DFT results

We ran DFT (r2SCAN) on Rb2Mo3O10 (C2/c) and found that its density is 3.88 g/cm^3, its energy above the lowest-energy combination of other phases is -6 meV/atom and its energy of cohesion is 5.33 eV atom⁻¹.
We ran DFT (r2SCAN) on Hf5Ti2C (P-3m1) and found that its density is 11.00 g/cm^3, its energy above the lowest-energy combination of other phases is 43 meV/atom, its energy of cohesion is 6.35 eV atom⁻¹ and its density of states at the Fermi energy is 0.76 per eV per atom.
When Ca1 F6 Po1 (R-3, no. 148) is calculated with r2SCAN+rVV10, the density is 4.58 g/cm^3 and the energy of cohesion is 4.29 eV atom⁻¹.
When LiFeAlSi (F-43m) (no spin) is calculated with DFT (r2SCAN), the density is 4.27 g/cm^3, the energy of cohesion is 3.72 eV atom⁻¹ and the density of states at the Fermi energy is 0.854 per eV per atom.
When H6 K2 Mg1 Ru1 (Fm-3m, no. 225) is calculated with rev-vdW-DF2, the density is 3.07 g/cm^3 and the energy above the lowest-energy combination of other phases is 130 meV/atom.
When Cl6 Hg4 Ta1 (C2/m, no. 12) is calculated with r2SCAN+rVV10, the density is 6.88 g/cm^3, the energy above the lowest-energy combination of other phases is -17 meV/atom, the energy of cohesion is 2.80 eV atom⁻¹ and the density of states at the Fermi energy is 0.07 per eV per atom.
We ran r2SCAN+rVV10 on bixbyite In₂O₃ (Ia-3, no. 206) and found that its density is 7.10 g/cm^3, its energy above the lowest-energy combination of other phases is -530 meV/atom and its energy of cohesion is 4.68 eV atom⁻¹. In experiments on it, the density is 7.18 g/cm³ (bcc) and the cohesive energy is 2152 kJ/mol (cubic, atomization energy at 0 K).
We ran r2SCAN+rVV10 on F2 Hf1 K2 S2 (Pbam, no. 55) and found that its density is 3.96 g/cm^3, its energy above the lowest-energy combination of other phases is 48 meV/atom and its energy of cohesion is 4.96 eV atom⁻¹.